r²SCAN predicts that SrMg2O3 (Immm) (calculated at 600 K) has a lattice thermal conductivity along the a axis of 5.2 W/(m K), a lattice thermal conductivity κ_l in the b direction of 6.7 W/(m K) and a κ_ph ∥ c of 4.7 W/(m K).